First-principles data

When Ta4NbMoC6 [Cm] is calculated with PET-MAD-S 1.6 (machine-learned potential), the formation energy is -0.60 eV per atom.

We ran revPBE on the monoclinic MgSiO3 (001) surface [C2/m] (22.1-Å-thick slab) (remark: doubtful: it includes the strain energy of another functional's geometry) and found that its surface energy is 1.54 J/m².